Computed values

At the hybrid DFT (HSE06) level, an O–vacancy defect pair (O_{P}–Vac_{In}) in InP (charge -1, spin 1/2, about Cs symmetry, nucleus: P with 3 In at 2.55 Å, with the most spin) (remark: the isotropic part lacks core polarization) shows a weakest principal phosphorus-31 hyperfine coupling of 44.3 MHz, a middle principal phosphorus-31 HFC value by magnitude of 45.3 MHz and a largest-magnitude principal value of the ³¹P hyperfine tensor of 760 MHz. According to hybrid DFT (HSE06), a P–P defect pair (P_{Si}–P_{Si}) in hafnon (HfSiO4) (charge +1, spin 1/2, about C1 symmetry, nucleus: P with 4 O at 1.54 Å, part of the defect, 3.47 Å from the atom with the most spin) (remark: this charge is never the stable one; the isotropic part lacks core polarization) has a weakest principal phosphorus-31 hyperfine coupling of 0.28 MHz, a middle principal phosphorus-31 HFC value by magnitude of -1.68 MHz and a largest-magnitude principal value of the ³¹P hyperfine tensor of -2.15 MHz.